When a freestanding sheet of ReZrS4 is calculated with PBEsol, the work function is 5.87 eV.
We ran rev-vdW-DF2 on P4SeO7 [P-1] (at 6 GPa) and found that its calculated min. direct gap is 2.827 eV.
We ran r2SCAN+D4 on 1T-SiTe2 (+1.2% uniaxial deformation along [1-100]) and found that its V/N is 28.2 Å3/atom.
We ran PBEsol on Sr2Rh4NiSn3 [P-4m2] and found that its V/N is 20.5 Å3/atom.